DFT results

- amorphous InGaZnO4 (cooled at 3 K/ps), O atom (of a hydroxyl; neighbours Ga at 1.94 Å (which has 5 O), In at 2.29 Å (6 O), In at 2.62 Å (6 O); H at 0.972 Å; 0.97 Å from the defect) at interstitial H (charge +1; as a hydroxyl; nearest metals Ga at 2.5 Å, In at 2.7 Å, Ga at 2.9 Å, In at 3.1 Å and Zn at 3.1 Å): r2SCAN with half a core hole (remark: such values missed their lab check; a learned potential made the glass) O K-edge absorption onset shift relative to the same atom without the defect 2.14 eV, O K-edge NEXAFS centroid shift referenced to the same atom without the defect 1.23 eV